Compound & Symmetry & Case & Functional & Result & expt. \\
\hline
24R-silicon carbide & R3m & Ge substituting for C (site 3 of 8), dopant: Ge, 3.12% & sX-LDA & computed widest gap near the Fermi level 0.467 eV; computed gap between filled and empty levels 0.467 eV & undoped SiC (24R, R3m): band gap = 2.73 eV (indirect, exciton energy gap (exciton binding energy not added), low temperature, optical absorption and luminescence) \\
TiNbNi2Zn2 & - & (10-10) film, about 15 Å thick, with Pt for the outermost Ni & LDA & density of states within about 0.2 eV of the Fermi level 0.712 states/eV per atom & - \\
InClBr2 & C2 & isolated sheet, 2L & HSE06+D3 & cleavage energy 0.13 J/m² & - \\
YMnCrSi2 & I-4m2 & Lu substituting for Y, 1 of 5 replaced & HSE06 & density of states within about 0.4 eV of the Fermi level 0.267 states/eV per atom; spin polarisation near the Fermi level 25.49 %; net spin moment of the cell 1.233 μB; largest spin moment on one atom 4.020 μB & - \\